When B1 Bi1 F6 (P2₁) is calculated with r2SCAN+rVV10, the volumetric mass density is 5.44 g/cm3, the energy above the lowest-energy combination of other phases is 18 meV per atom and the E_coh per atom is 4.62 eV/atom. In the lab, NaVO3 (β, metamunirite, Pnma) shows a density of 2.92 g/cm³ (calculated from unit cell, X-ray). We ran DFT (PBEsol) on sodium trioxovanadate(V) (NaVO₃) (R3̄) and found that its volumetric mass density is 3.57 g/cm3. We ran r2SCAN+rVV10 on C1 N4 O1 Rb2 (Fmm2) and found that its volumetric mass density is 2.98 g/cm3, its energy above the lowest-energy combination of other phases is 75 meV per atom and its E_coh per atom is 4.60 eV/atom. We ran r2SCAN meta-GGA on Hg1 In1 Mg1 (Imm2) and found that its volumetric mass density is 8.22 g/cm3, its E_coh per atom is 1.60 eV/atom and its electronic DOS g(EF) is 0.38 per eV per atom. Experimentally, CrCl2 (Pnnm) has a density of 2.9 g/cm³ (298 K) and a cohesive energy of 3.58 eV per atom (heats of formation). We ran r2SCAN+rVV10 on chromous chloride (CrCl₂) (Pnnm) and found that its volumetric mass density is 3.07 g/cm3, its energy above the lowest-energy combination of other phases is -32 meV per atom and its E_coh per atom is 3.57 eV/atom. We ran r2SCAN meta-GGA on Ba3PbS (Pm-3m) and found that its volumetric mass density is 4.95 g/cm3, its energy above the lowest-energy combination of other phases is 162 meV per atom, its E_coh per atom is 3.63 eV/atom and its electronic DOS g(EF) is 0.04 per eV per atom. When LiInGeTe4 (Pc) is calculated with r2SCAN+rVV10, the volumetric mass density is 5.16 g/cm3, the energy above the lowest-energy combination of other phases is 17 meV per atom and the E_coh per atom is 3.05 eV/atom. When H1 Rh1 V3 (Pm3̄m) is calculated with r2SCAN+rVV10, the volumetric mass density is 7.72 g/cm3, the energy above the lowest-energy combination of other phases is 166 meV per atom, the E_coh per atom is 4.76 eV/atom and the electronic DOS g(EF) is 1.09 per eV per atom. When LaAu3CdIn3 (Pmm2) is calculated with r2SCAN meta-GGA, the volumetric mass density is 10.40 g/cm3, the E_coh per atom is 3.34 eV/atom and the electronic DOS g(EF) is 0.424 per eV per atom. We ran r2SCAN+rVV10 on K4 P4 Ti1 W1 (I222) and found that its volumetric mass density is 3.00 g/cm3, its energy above the lowest-energy combination of other phases is 74 meV per atom and its E_coh per atom is 3.75 eV/atom. In experiments on Rh1 Sb1 (Pnma), the density is 10.27 g/cm³ (X-ray). We ran r2SCAN meta-GGA on Rh1 Sb1 (Pnma) and found that its volumetric mass density is 10.01 g/cm3, its energy above the lowest-energy combination of other phases is -69 meV per atom, its E_coh per atom is 4.52 eV/atom and its electronic DOS g(EF) is 0.37 per eV per atom. When N1 S1 Ta1 (R3̄m) is calculated with r2SCAN+rVV10, the volumetric mass density is 8.12 g/cm3 and the E_coh per atom is 6.63 eV/atom.